Task: estimate the DFT-r2SCAN result for Ca₆Pt₃Ag in P2₁/m.
Answer: first-neighbor distance r(Ca–Pt) 2.83 angstrom, first-neighbor distance r(Pt–Ag) 2.86 angstrom and shortest Pt–Pt bond length 2.89 angstrom

Task: estimate the DFT-r2SCAN result for PdCu₅ in Cmmm.
Answer: shortest Cu–Cu bond length 2.50 angstrom and first-neighbor distance r(Pd–Cu) 2.59 angstrom

Task: estimate the r2SCAN+U+rVV10 result for Sn2VI6 in C2/m.
Answer: first-neighbor distance r(V–I) 2.89 angstrom and first-neighbor distance r(Sn–I) 3.12 angstrom

Task: estimate the DFT-r2SCAN result for VCoNi in Cmcm.
Answer: first-neighbor distance r(V–Ni) 2.40 angstrom and first-neighbor distance r(V–Co) 2.47 angstrom

Task: estimate the DFT-r2SCAN result for KPt₅ in P6/mmm.
Answer: shortest Pt–Pt bond length 2.67 angstrom and first-neighbor distance r(K–Pt) 3.16 angstrom

Q: What does r2SCAN+rVV10 give for C12H7BrN2O2S in P-1?
A: The first-neighbor distance r(C–H) is 1.08 angstrom, the first-neighbor distance r(C–O) is 1.21 angstrom, the first-neighbor distance r(C–N) is 1.30 angstrom, the shortest C–C bond length is 1.37 angstrom, the first-neighbor distance r(C–S) is 1.72 angstrom and the first-neighbor distance r(C–Br) is 1.87 angstrom.

Q: What does DFT-r2SCAN give for Ta2Mo3 in I4/mmm?
A: The shortest Mo–Mo bond length is 2.71 angstrom and the first-neighbor distance r(Ta–Mo) is 2.77 angstrom.

Task: estimate the DFT-r2SCAN result for BaAu₅Sn₂ in Immm.
Answer: first-neighbor distance r(Au–Sn) 2.69 angstrom and first-neighbor distance r(Ba–Au) 3.55 angstrom

Q: What does r2SCAN+rVV10 give for Sr2MgTe3 in Pnma?
A: The first-neighbor distance r(Mg–Te) is 2.74 angstrom and the first-neighbor distance r(Sr–Te) is 3.30 angstrom.

Q: What does r2SCAN+rVV10 give for Cs2MgZnSb2 in Ibam?
A: The first-neighbor distance r(Zn–Sb) is 2.80 angstrom, the first-neighbor distance r(Mg–Sb) is 2.91 angstrom and the first-neighbor distance r(Cs–Sb) is 3.67 angstrom.

Q: What does r2SCAN+rVV10 give for Ba₅Sb₂O₂ in P4/mmm?
A: The first-neighbor distance r(Ba–O) is 2.55 angstrom and the first-neighbor distance r(Ba–Sb) is 3.51 angstrom.

Task: estimate the DFT-r2SCAN result for Ca₂RhCu₃Ge₄ in P4̄m2.
Answer: first-neighbor distance r(Cu–Ge) 2.41 angstrom, first-neighbor distance r(Rh–Ge) 2.45 angstrom and first-neighbor distance r(Ca–Cu) 3.15 angstrom